{"formula": "InGa3P2Sb2", "sg": "Cmm2", "case": "P1 order", "xc": "PET-OMat-S (machine-learned potential)", "energy relative to the Cmm2 order [meV/atom]": -0.297}
{"formula": "triclinic V2MoO8", "sg": "P1", "case": "ordered, space group P1", "xc": "DFT (r2SCAN)", "remark": "doubtful: a label or description may not fit the structure that was computed", "energy relative to the Cmm2 order [meV/atom]": -11.77}
{"formula": "Ga2In2P3As", "sg": "I-4m2", "xc": "MS2", "remark": "doubtful: it includes the strain energy of another functional's geometry", "energy relative to the Cmm2 order [meV/atom]": 10.80}
{"formula": "monoclinic In3AlP2Sb2", "sg": "C2", "xc": "PBEsol+D3(BJ)", "remark": "doubtful: it includes the strain energy of another functional's geometry", "energy relative to the Cmm2 order [meV/atom]": 5.998}